compound  space group  case  method  remark  result
Cu2Sb(100) slab  P4/nmm  film thickness 4.0 Å  DFT-PBEsol  -  E_vac − EF 4.9 eV
MgAg2La(110) slab  Fm-3m  film thickness 10.1 Å  DFT-PBE  doubtful: it includes the strain energy of another functional's geometry  surface energy γ 0.7 J m⁻²
ordered LiCl0.75Br0.25  Cmmm  Cl-site Te (TeCl) (site 2 of 2), 1 out of 12  DFT-PBE  -  a-axis length 7.384 Å; lattice constant b 10.63 Å; c 3.816 Å; mean distance between the dopant and its 6 nearest neighbours 2.788 Å; relative change in mean atomic volume 4.089 %
Ga3Al9O17N  P1  -  PBE+D3(BJ)  -  largest on-site spin moment 0.549 μB